Calculated properties

r²SCAN on r²SCAN+rVV10 geometries gives Al(Hf) substitutional point defect at the 180° domain wall with (100) wall plane in FE orthorhombic Pca2_1 HfO2 (tetragonal mode in phase across the wall, in-register polar layers, -1 charge state, defect position (0, 0, 0) in nonpolar parent cell units, one defect every 51 Å² of wall, non-crossing wall motion (O within its cation tetrahedron)) (remark: not checked against measurements; the fixed cell favours places midway through a step; depends on the cell's width; uncorrected for its images' field, which can attract the wall) an easier-direction activation barrier for a domain-wall step across the defect of 0.192 eV, an Ea for the wall step through the defect, harder direction of 0.195 eV, a largest overall uphill energy for the domain wall to get past the defect, easier of the two directions of 0.387 eV and an overall barrier to wall passage through the defect, higher-barrier direction of 0.398 eV.